Calculated properties

Formula & Space group & Case & Method & ε$_{s}$ (AMSET input) & Effective polar phonon frequency in energy units [meV] \\
\hline
InS & Pnnm & temperature: 600, bands: hse06, carriers: holes, doping: 19 & phonons at Γ and the response to a field (r2SCAN) & 13.7 & 32 \\
ordered Cd$_{0.5}$Zn$_{0.5}$Sb & P2$_{1}$/c & temperature: 600, bands: hse06, carriers: electrons, doping: 19 & phonons at Γ and the response to a field (r2SCAN+rVV10) & 29.0 & 11 \\
AuIn5Te8 & P-42m & temperature: 600, bands: hse06, carriers: holes, doping: 19 & phonons at Γ and the response to a field (r2SCAN+rVV10) & 13.9 & 15 \\
AlHgInSe$_{4}$ & I$\bar{4}$ & - & phonons at Γ and the response to a field (r2SCAN+rVV10) & 12.0 & 17 \\